Computed values

[r2SCAN+rVV10 and r2SCAN] Cd₂SeS (P4̄m2) (remark: signs depend on the cell's orientation): piezoelectric constant d15 = 12.1 pC/N, piezoelectric constant d31 = 6.0 pC/N